DFT results

With DFT (LDA), we obtain for the Fe1 Ni1 Pd1(010) surface [Imm2, No. 44] (5.3 Å thick) a DOS near EF (about ±0.2 eV) of 1.243 states/eV per atom, an electron spin polarization in an energy window around EF of -67.67 % and a maximum site-projected spin moment of 2.981 Bohr magnetons. Calculations on a 2D form of Bi2 Ge1 Te4 [R-3m, No. 166] (1-layer) with DFT-PBE yield an E_vac − E_VBM of 5.2 eV. With DFT-r2SCAN, we obtain for γ-TiCu [P4/nmm, No. 129] a DOS near EF (about ±0.2 eV) of 0.579 states/eV per atom and an average Fermi velocity of 3.931 10⁵ m/s. With DFT (LDA), we obtain for the trirutile-type MgTa2O6(100) surface (9.5 Å thick) an E_vac − E_VBM of 8.4 eV. With HSEsol, we obtain for In6Ga6P9Sb2As [Pm] (remark: doubtful: it includes the strain energy of another functional's geometry) an excess enthalpy over a mechanical mixture of Pmm2 In2Ga2P3As and Pmm2 In2Ga2P3Sb of 1.889 meV/atom. With MACE-MPA-0 (machine-learned potential), we obtain for the Co1 Ni1 Si4(110) surface [I4_1/amd, No. 141] (7.5 Å thick) a surface energy σ of 1.4 J m-2. Calculations on a neutral Ba monovacancy (VBa) in Ba2 O6 Pb1 Ti1 [Fm-3m, No. 225] (30 atoms per supercell) with DFT-PBE yield a net μ_spin per cell of 1.927 Bohr magnetons and a maximum site-projected spin moment of 0.159 Bohr magnetons. With DFT-HSE06, we obtain for S1 Te1 W1 [P-6m2, No. 187] (biaxially strained by -1.2% in the (0001) plane) a theoretical width of the largest electronic gap close to EF of 0.207 eV and a theoretical energy of the lowest unoccupied state relative to the highest occupied state of 0.207 eV. With rSCAN, we obtain for ordered PbSi1.25Ge0.75 [P3m1, No. 156] (remark: doubtful: it includes the strain energy of another functional's geometry) an E_f of 0.3 eV/atom. Calculations on the c-Si(111) surface (hydrogen-terminated film, 9.4 Å thick) with DFT-PBE yield a theoretical minimum direct band gap of 1.801 eV. Experiment gives bulk Si (diamond, Fd-3m) a smallest direct gap of 3.4 eV (approximate). With PET-OMat-S+D3(BJ) (machine-learned potential), we obtain for a 2D form of S3 W1 [P4/ncc, No. 130] (N = 2 layers) a cleaving energy of 0.4 J m-2. With DFT-PBEsol, we obtain for a Sb substitutional on Ge (SbGe) (next to 4 Ge) in ordered Ge0.75Si0.25 [R3m, No. 160] (1-in-21 replacement) an energy of substitution of 0.9 eV.